Task: estimate the r²SCAN result for Fe₃Ni₂Ir in Cmmm, orthorhombic.
Answer: nearest neighbours (Fe–Ni) 2.49 Å and nearest neighbours (Ni–Ir) 2.53 Å

Q: What does r²SCAN give for Sr₂IrPtN in P4/mmm, tetragonal?
A: The nearest neighbours (Ir–N) is 1.86 Å, the nearest neighbours (Sr–N) is 2.69 Å and the nearest neighbours (Sr–Pt) is 3.27 Å.

Task: estimate the r2SCAN+U+rVV10 result for CsPb₂TiCl₈ in P-1, triclinic.
Answer: nearest neighbours (Ti–Cl) 2.42 Å, nearest neighbours (Pb–Cl) 2.73 Å and nearest neighbours (Cs–Cl) 3.45 Å

Q: What does r²SCAN give for ScInSn in P2₁/c, monoclinic?
A: The nearest neighbours (Sc–Sn) is 2.94 Å and the nearest neighbours (In–Sn) is 3.00 Å.

Task: estimate the r²SCAN result for RhPtZn₃Sn₂ in P6₃/mmc, hexagonal.
Answer: nearest neighbours (Rh–Zn) 2.47 Å, nearest neighbours (Zn–Zn) 2.51 Å, nearest neighbours (Pt–Zn) 2.65 Å and nearest neighbours (Rh–Sn) 2.72 Å

Task: estimate the r²SCAN result for Na2MgSi5O12 in P2/c.
Answer: nearest neighbours (Si–O) 1.57 Å, nearest neighbours (Mg–O) 1.99 Å and nearest neighbours (Na–O) 2.33 Å

Task: estimate the r2SCAN+rVV10 result for Y6BiSb2Se3 in C2/m.
Answer: nearest neighbours (Y–Se) 2.92 Å, nearest neighbours (Y–Sb) 3.03 Å and nearest neighbours (Y–Bi) 3.07 Å

Task: estimate the r²SCAN result for Tl₂PdF₆ in P-3m1, trigonal.
Answer: nearest neighbours (Pd–F) 1.93 Å and nearest neighbours (Tl–F) 2.89 Å

Q: What does r2SCAN+rVV10 give for C₂₄H₁₆CoN₁₀Se₂ in P-1, triclinic?
A: The nearest neighbours (C–H) is 1.08 Å, the nearest neighbours (C–N) is 1.18 Å, the nearest neighbours (N–N) is 1.31 Å, the nearest neighbours (C–Se) is 1.77 Å and the nearest neighbours (Co–N) is 2.06 Å.

Q: What does r²SCAN give for Ba₃Ir₄Zn₂ in C2/m, monoclinic?
A: The nearest neighbours (Ir–Ir) is 2.52 Å, the nearest neighbours (Ir–Zn) is 2.59 Å and the nearest neighbours (Ba–Ir) is 2.99 Å.

Q: What does r²SCAN give for HfCoRhSn in F-43m, cubic?
A: The nearest neighbours (Co–Sn) is 2.76 Å, the nearest neighbours (Hf–Co) is 2.76 Å and the nearest neighbours (Hf–Rh) is 2.76 Å.

Task: estimate the r²SCAN result for TiFeCoGa in F-43m, cubic.
Answer: nearest neighbours (Fe–Ga) 2.49 Å, nearest neighbours (Ti–Co) 2.49 Å and nearest neighbours (Ti–Fe) 2.49 Å